harmonic transition-state theory on r²SCAN+rVV10//rev-vdW-DF2 run on elementary step CH₃CH₂CH* + * → CH₃CH₂C* + H* on Ru(0001) (remark: the same calculation in rev-vdW-DF2 missed its lab check on barriers) finished: log10 of the forward rate constant in s⁻¹ at 200 °C = 13.0, log10 of the forward rate constant in s⁻¹ at 300 °C = 13.1, log10 of the forward rate constant in s⁻¹ at 400 °C = 13.1, log10(k_rev/s⁻¹) at 300 °C, per site at unit coverages = 5.8
harmonic transition-state theory on RPBE//rev-vdW-DF2 run on elementary step (CH₃)₃CNH₂* + * → (CH₃)₃CNH* + H* on Mo(321) finished: log10 of the forward rate constant in s⁻¹ at 200 °C = 7.1, log10 of the forward rate constant in s⁻¹ at 300 °C = 8.2, log10 of the forward rate constant in s⁻¹ at 400 °C = 9.0, log10(k_rev/s⁻¹) at 300 °C, per site at unit coverages = -3.7, log10 of the reactive sticking probability at 300 °C = -4.4